First-principles data

- Sr₂Ca₂SbAsO [I4mm]: r2SCAN+rVV10 shifted to the HSE06 gap theoretical E_onset − Eg 0.06 eV, direct optical absorption onset E_onset at 10 μm⁻¹ 2.65 eV, absorption coefficient at 589 nm from direct transitions 4.6 per μm, maximum theoretical PV efficiency for a 0.5-micrometer-thick absorber (direct absorption only) 28.2 %
- Sr2Rh12As7 [P-6]: DFT (r2SCAN) average Sr Bader charge 1.37 e, average Rh Bader charge -0.21 e, average As Bader charge -0.04 e
- Ba₃Rh₂O₉ [R3̄c]: DFT (r2SCAN) valence-band hole effective mass within the ab plane 19 m0, c-axis hole effective mass 1.7 m0
- C₁₂H₉Br₂IN₂Zn [P1̄]: r2SCAN+rVV10 principal component of the electric field gradient at the zinc site 3.95 ×10²¹ V/m², EFG asymmetry parameter η at the Zn site 0.95, absolute value of the nuclear quadrupole coupling constant of zinc 11.7 MHz, highest Zn NQR frequency 3.11 MHz, principal component of the electric field gradient at the iodine site 109 ×10²¹ V/m², EFG asymmetry parameter η at the I site 0.10